Computed values

hexagonal Cd5Cu2 (P63/mmc) (uniaxial strain ∥ [0001]: -0.75%) was studied in DFT (r2SCAN), where its near-Fermi-level density of states (DOS, window half-width ≈ 0.4 eV) equals 0.242 states/eV per atom.

In2Al4PAs5 (P3m1) was studied in DFT-PBEsol, where its near-Fermi-level density of states (DOS, window half-width ≈ 0.4 eV) equals 0.302 states/eV per atom.